First-principles data

[PET-MAD-S 1.6+D3(BJ) (machine-learned potential)] ordered MgS₀.₅Te₀.₅(11-20) slab (R3m, rhombohedral), 10.6-Å-thick slab: surface energy per unit area = 0.5 J/m^2
[DFT-PBEsol] KMnTe₂(100) slab (I-4m2, tetragonal), 4.3-Å-thick slab: surface energy per unit area = 0.4 J/m^2
[DFT-PBEsol] SrGa₆(101) slab (P4/nbm, tetragonal), 9.5-Å-thick slab (remark: doubtful: the cells may differ in a second way, such as a distortion that only some of them made, so their differences needn't come from the stated change): surface energy per unit area = 0.9 J/m^2
[SevenNet-0 (machine-learned potential)] AuBiO2 (P21/m), (010) surface, 10.9 Å film: surface energy per unit area = 0.4 J/m^2